First-principles data

Formula & Symmetry & Theory & Formation energy from the elements [eV atom⁻¹] & experimental value \\
\hline
Y2MgNi9 & R3m & r2SCAN & -0.3 & - \\
monoclinic Au1 N1 Sc3 & C2/c & r2SCAN & -1.3 & - \\
monoclinic Cs3 O9 Pu2 Sr1 & Cm & r2SCAN & -2.5 & - \\
cubic Ag3 In1 Te4 Ti1 & P-43m & r2SCAN+rVV10 & -0.3 & - \\
monoclinic Co1 Nb2 O9 Sr3 & C2/m & r2SCAN+U & -3.0 & - \\
tetragonal Fr1 Ga3 & I-4m2 & r2SCAN & -0.2 & - \\
K2Na3TlI6 & C2/m & r2SCAN+rVV10 & -1.4 & - \\
tetragonal Au1 Ni2 Zn4 & I4/mmm & r2SCAN & -0.1 & - \\
orthorhombic Au4 Ba1 Si1 & Cmcm & r2SCAN & -0.4 & - \\
Ta2V4Si3C3 & C2/c & r2SCAN & -0.6 & - \\
trigonal As1 Cu3 & P-3m1 & r2SCAN & 0.1 & As1 Cu3 (phase not stated): formation enthalpy -2.8 kcal/mol (298 K) \\
tetragonal Al1 Bi1 Cl4 S1 & I-4 & r2SCAN+rVV10 & -1.4 & - \\
monoclinic Ce1 Cs2 Hg2 S5 & P2/c & r2SCAN+rVV10 & -1.2 & - \\
tetragonal Ba2 In3 Sn4 Zn1 & P-4m2 & r2SCAN & -0.4 & - \\
CuAu3GaAl & P21/m & r2SCAN & -0.2 & - \\
monoclinic Cu1 Na2 O6 Pd2 & C2/m & r2SCAN & -1.0 & - \\